Q: What does ωB97X-D3(BJ) give for the post-reaction complex for the gas-phase silyl transfer TiF$_{4}$ + SiHCl$_{3}$ → Ti(SiCl$_{3}$)F$_{3}$ + HF (spin singlet)?
A: The S − S(separated reactants) at 298 K and 1 bar is -136.0 J/(mol K) and the Hirshfeld charge of the first reactant fragment is -0.15 e.

Task: estimate the ωB97X-D3(BJ) result for the reactant complex of the gas-phase reaction Si(CH3)3(N(CH3)2) + HOSiH2OSiH2OH → Si(CH3)3(OSiH2OSiH2OH) + HN(CH3)2 (singlet; second reactant: a molecular model of a pair of neighbouring silanols; surface modeled: silica).
Answer: S − S(separated reactants) at 298 K and 1 bar -196.6 J/(mol K) and Hirshfeld charge of the first reactant fragment 0.16 e